| Crystal | Symmetry | System | experimental value | Method | Remark | Result |
|---|---|---|---|---|---|---|
| InAl₅As₃Bi₃ | P3m1, No. 156 | on the lattice of InAl5As3Sb3 | - | revM11 | - | computed minimum direct band gap 4.457 eV |
| TiN | - | +1.5% biaxial strain in the (001) plane, other dimensions held | unstrained TiN (rock-salt (B1), Fm-3m): band gap = 0 eV (a metal, no gap) | DFT-r2SCAN | - | computed band gap Eg 0.00 eV |
| AlB7N8 | P3m1 | -1% biaxial strain in the (0001) plane | - | DFT-HSE06 | - | computed minimum direct band gap 5.976 eV |
| Sc₂TiO | P6₃/mmc, No. 194 | - | - | DFT-PBEsol | - | C33 231.9 GPa; C44 56.49 GPa; VRH Poisson's ratio 0.248; longitudinal sound velocity vl (polycrystalline) 7.040 km s⁻¹; shear sound speed (polycrystalline) 4.073 km s⁻¹; θD from elastic constants 540.0 K |
| TaWSiC3 | P3m1 | - | - | LAK | - | electronic density of states near the Fermi level (within about 0.2 eV) 0.332 states/eV per atom |
| MgHg₃S₂Te₂ | R3m, No. 160 | +1% biaxial strain in the (0001) plane | - | B3PW91 | - | computed band gap Eg 0.29 eV |
| Al2Te3Se2 | Cm | - | - | DFT (LDA) | - | static relative permittivity 22.9 |
| reidite-type HfSiO₄ | - | -1.2% biaxial strain in the (110) plane | - | HSE12s | - | computed minimum direct band gap 7.118 eV |
| Ca₂Ta₂O₇ | Fd-3m, No. 227 | - | - | r2SCAN+SOC | - | computed band gap Eg 2.74 eV |
| PtCo4Pd | P2/m | - | - | PET-OMat-S (machine-learned potential) | - | frequency of the lowest Γ-point optical mode (negative values denote imaginary frequencies) 86.49 1/cm |
| YScO3 | P63/mmc | - | - | DFT-PBEsol | - | relative total energy (Pnma phase taken as zero) 20.36 meV atom⁻¹ |
| B27-TiB | - | - | - | DFT-r2SCAN | - | electronic density of states near the Fermi level (within about 0.4 eV) 0.492 states/eV per atom |
| Ca₂ZrGeN₄ | P2/m, No. 10 | at 4 GPa | - | DFT-HSE06 | - | computed band gap Eg 1.68 eV |
| Mg₂V₂O₇ | C2/m, No. 12 | -1% biaxial strain in the (100) plane | - | AM05 | - | computed band gap Eg 2.60 eV |
| CuPN₂ | I-42d, No. 122 | +1.6% uniaxial strain along [001] | - | PET-OMat-S (machine-learned potential) | - | E_strained − E_unstrained 1.466 meV atom⁻¹; stress along the uniaxial loading direction (positive for tension) 3.068 GPa |
| Ca₃Cd₂Cu₂As₄ | P-3m1, No. 164 | -2.25% biaxial strain in the (11-20) plane | - | GAM | - | volume per atom 22.5 A^3/atom |
| Au2Ga2Se3S | Cm | - | - | DFT-r2SCAN | - | average electron effective mass 0.54 m₀ |
| WMo3Se4Te4 | P3m1 | - | - | r2SCAN+rVV10 | - | computed minimum direct band gap 0.507 eV |
| HfIn₂Al | I-4m2, No. 119 | - | - | AM05 | without LO-TO splitting | ω_max(Γ) 228 1/cm |
| Sc₄HfTaCo₆ | I4/mmm, No. 139 | - | - | SevenNet-0 (machine-learned potential) | without LO-TO splitting | ω_max(Γ) 205 1/cm |
| Ni₂SnIn | P4/mmm, No. 123 | - | - | DFT-r2SCAN | - | volume per atom 15.3 A^3/atom |
| Li₂BaCaSb₂ | P-3m1, No. 164 | - | - | optB88-vdW | without LO-TO splitting | ω_max(Γ) 375 1/cm |
| AuCuSc₂Te₄ | I-42m, No. 121 | on the lattice of AuCuIn2Te4 | - | r2SCAN+SOC | - | computed band gap Eg 0.79 eV |
| AlSn₃Cu₂ | Fmm2, No. 42 | -3.6% uniaxial strain along [010], other dimensions held | - | DFT-r2SCAN | without LO-TO splitting | ω_max(Γ) 207 1/cm |